First-principles data

Formula, Symmetry, Theory, Result
Fe2CoNi, No. 225, r²SCAN, calculated density 8.29 g/cm³; formation energy with respect to competing phases 90 meV per atom; cohesive energy 4.75 eV per atom; density of states at the Fermi level 1.29 per eV per atom
Na3InF6, P21/c, GGA-PBE, calculated density 3.47 g/cm³; formation energy with respect to competing phases -43 meV per atom; cohesive energy 3.93 eV per atom
RuOF3, Immm, r2SCAN+rVV10, calculated density 5.03 g/cm³; cohesive energy 4.08 eV per atom; density of states at the Fermi level 0.07 per eV per atom
Rb3Ca2H6, No. 139, GGA-PBE, calculated density 2.27 g/cm³; formation energy with respect to competing phases 95 meV per atom; cohesive energy 2.07 eV per atom; density of states at the Fermi level 0.10 per eV per atom